First-principles data

[r2SCAN] Sn6ON7 in R3m: E_form = -0.05 eV atom⁻¹
[r2SCAN] Tc2Os7C in P-6m2, #187: E_form = -0.02 eV atom⁻¹
[r2SCAN] Pb4Sn2TaAsO13 in Pmn2_1, #31: E_form = -1.80 eV atom⁻¹
[r2SCAN] NiP2 in Pbca, #61: E_form = -0.44 eV atom⁻¹ [experiment: NiP2 (C2/c): formation enthalpy -0.4467 eV/atom (298 K, relative to white phosphorus)]
[r2SCAN] CaTa6O12 in Imm2: E_form = -2.97 eV atom⁻¹
[r2SCAN+rVV10] K4Hf2(O2)F10 in C2/m: E_form = -3.33 eV atom⁻¹
[r2SCAN] Y3ZrN4 in Cmmm, #65: E_form = -1.97 eV atom⁻¹
[r2SCAN] Na5Ba4SrMg5Ga5Se20 in I-4: E_form = -1.46 eV atom⁻¹
[r2SCAN] L10 CoNi in P4/mmm, #123: E_form = -0.01 eV atom⁻¹
[r2SCAN] Mg3Zr9C2N10 in P-3m1, #164: E_form = -1.67 eV atom⁻¹
[HSE06] zinc-blende GeSi in F-43m: E_form = 0.02 eV atom⁻¹
[optB86b-vdW] Rb2Ba6Pd in P-3m1: E_form = -0.10 eV atom⁻¹